1. ScAgS2 in P-42_1m, No. 113: DFT (r2SCAN) (remark: doubtful) mean electron effective mass 2.02 m_e
2. Ca6SeTe5 in C2/m, No. 12: AM05 (remark: doubtful) mean electron effective mass 0.36 m_e
3. Ga2Se2S in Cm, No. 8: HLE17 mean electron effective mass 0.35 m_e
4. MgCd3STe3 in R3m: hybrid DFT (HSE06) mean electron effective mass 0.16 m_e
5. ordered Ba0.25Sr0.5Ca0.25S in P2/m, No. 10: r2SCAN+D3(BJ)-ATM (remark: doubtful) mean electron effective mass 0.43 m_e
6. Ca3La3As2PS3 in Cm, No. 8: DFT (LDA) (remark: doubtful) mean electron effective mass 0.28 m_e
7. AlYO3 in P21/m: DFT (PBEsol) mean electron effective mass 0.44 m_e
8. KRuF6 in R-3, No. 148: DFT (PBEsol) (remark: doubtful) mean electron effective mass 7.69 m_e